Calculated properties

compound; case; theory; position of filled surface states above the valence band edge [eV]; bulk CBM minus lowest unoccupied surface-state energy [eV]; isotropic part of the surface stress tensor (positive for tension) [N/m]
δ-germanium disulfide; (110) slab, top layer S, then Ge; r²SCAN+rVV10; 0.60; 1.06; 0.1